DFT results

Formula; Space group; Case; Theory; Remark; Electron affinity [eV]; experiment
w-BN(11-20) surface; P63mc, No. 186; 5.1 Å slab; HSE06@PBE; -; 2.04; BN (cubic, F-43m): electron affinity -0.3 eV
Ga2Al2GeO8; C2/m; (001) surface, 22.9 Å film; PBEsol; -; 5.27; -
Cd3MgO8Sn4; -; isolated sheet; r²SCAN; doubtful; 3.67; -
trigonal Te; P3121; (0001) surface, 6.0 Å film; PBEsol; -; 5.03; Te (P3121): electron affinity 4.44 eV (298 K)
chalcopyrite MgSiP2; I-42d; (110) surface, 8.1 Å film; HSE06@PBE; -; 4.04; -
monoclinic F4V; P21/c, No. 14; isolated sheet, 1 ML; PBE+D3(BJ); -; 6.98; -
vacancy-ordered double perovskite Rb2SnBr6; Fm-3m; (111) surface, 12.3 Å film; PBEsol; -; 4.93; -
LiAgTa2Te6; C2/m; (010) surface, 7.3 Å film; r²SCAN; -; 4.87; -
Ge4H; -; isolated sheet; PBE; -; 4.27; -
monoclinic GeMgO3(100) surface; C2/m, No. 12; 18.5 Å slab; RPBE; -; 5.21; -
trigonal AsIn3P2(11-20) surface; P3m1, No. 156; 6.3 Å slab; r²SCAN; -; 4.46; -
trigonal BaHfS3(11-20) surface; P3m1, No. 156; 4.4 Å slab; PBEsol; -; 2.64; -
orthorhombic Cd2O4Si(010) surface; Pbam, No. 55; 14.6 Å slab; r²SCAN; -; 4.19; -
orthorhombic Al3AsNP(010) surface; Imm2, No. 44; 7.4 Å slab; HSE06@PBE; -; 3.69; -
InGa2AsSb2; P3m1; (11-20) surface, 6.6 Å film; r²SCAN+D4; -; 4.46; -
trigonal As2GaIn2P(11-20) surface; P3m1, No. 156; 8.4 Å slab; PBEsol; -; 4.07; -